Formula & Space group & Method & Calculated band gap [eV] \\
\hline
CaMg4Sn2 & P42/mnm, tetragonal & r2SCAN meta-GGA & 0.00 \\